First-principles data

Ti2NbCN2 (Imm2, no. 44); GGA-PBEsol; volume: 10 Å³/atom